First-principles data

Task: estimate the DFT (r2SCAN) result for BeNa2SiSe4 [I-4].
Answer: CBM effective mass 0.27 m_e

Q: What does DFT (r2SCAN) give for Ga3AlSbAs3 [Amm2]?
A: The CBM effective mass is 0.10 m_e.

Q: What does r2SCAN+D3(BJ) give for Ba2TlIO6 [R-3]?
A: The CBM effective mass is 0.60 m_e.

Q: What does DFT-PBEsol give for the scandium gallium aluminum nitride ScGa2AlN4 [I-4]?
A: The CBM effective mass is 0.39 m_e.

Task: estimate the DFT-PBEsol result for Ag2GaBO4 [I-4].
Answer: CBM effective mass 0.27 m_e

Task: estimate the hybrid DFT (HSE06) result for the mercury gallium lead bromide HgGa2PbBr4 [C2/m].
Answer: CBM effective mass 0.36 m_e

Task: estimate the DFT-PBEsol result for CdHgZnS3 [P3m1].
Answer: CBM effective mass 0.07 m_e

Task: estimate the r2SCAN+SOC result for Au2InAlS2Se2 [P1].
Answer: CBM effective mass 0.62 m_e

Q: What does MS0 give for AgHg2AlSe2S2 [Cm]?
A: The CBM effective mass is 0.11 m_e.

Q: What does r2SCAN+D4 give for the zinc indium aluminum selenide Zn3InAlSe6 [R3]?
A: The CBM effective mass is 0.17 m_e.

Task: estimate the DFT-PBEsol result for MgHgZn3S5 [R3m].
Answer: CBM effective mass 0.15 m_e

Task: estimate the r2SCAN+D3(BJ)-ATM result for Rb2MgI3Cl [Immm].
Answer: CBM effective mass 0.45 m_e